DFT results

DFT (LDA) run on CTe₂ (Pbcn, no. 60), at p = 2 GPa finished: cell volume per atom = 25 Å³/atom
DFT (r2SCAN) run on Co₅Pd₃ (R3m, no. 160) finished: cell volume per atom = 13 Å³/atom